Simulation summary

With HISS, we obtain for N_O + F near the interface of amorphous SiO₂ on amorphous InGaZnO₄ (a-InGaZnO₄ side of interface 1, d = 1.3 Å) (remark: one site in one model; includes a wider rearrangement of the stack; a lower state of another sort isn't counted; an unsure charge correction; its depth differs with its charge; not checked against measurements) a passivation reaction energy referenced to F₂ molecules, with the Fermi level at mid-gap of amorphous InGaZnO₄ (negative = exothermic) of -3.46 eV and a defect passivation energy using HF precursor, 1/2 H₂ released, mid-gap Fermi level of amorphous InGaZnO₄ (negative = energy released) of -0.42 eV.
Calculations on an F-decorated regular Si-Si bond near the Si₄O₅N₂/Si(001) interface (a-Si₄O₅N₂ side of interface 2, d = 0.1 Å) with DFT-HSE06 (remark: one site in one model; a lower state of another sort isn't counted; its depth differs with its charge; not checked against measurements) yield a passivation energy E_pass vs. molecular F₂ (E_F = E_v + E_g/2 of Si, exothermic if negative) of -2.87 eV and a passivation energy with HF, releasing 1/2 H₂ (negative if exothermic, Fermi level at Si midgap) of 0.04 eV.
With DFT-HSE06, we obtain for V_O with added F near the a-La₂O₃/a-HfO₂ interface (a-HfO₂ side of interface 1, d = 0.5 Å) (remark: one site in one model; a lower structure may be missing; not checked against measurements) a passivation reaction energy referenced to F₂ molecules, with the Fermi level at mid-gap of amorphous La₂O₃ (negative = exothermic) of -4.77 eV and a defect passivation energy using HF precursor, 1/2 H₂ released, mid-gap Fermi level of amorphous La₂O₃ (negative = energy released) of -1.86 eV.
Calculations on an S vacancy with added F near the interface of amorphous HfO₂ on monolayer MoS₂ (1.5 Å from interface 1, on the MoS₂ monolayer side) with HISS (remark: one site in one model; not checked against measurements) yield a passivation energy with atoms taken from or released to F₂ molecules, E_F at mid-gap of 1L MoS₂ (negative exothermic) of -3.90 eV and a passivation reaction energy (negative if exothermic) from HF, releasing 1/2 H2 (Fermi level at mid-gap of monolayer MoS2) of -0.86 eV.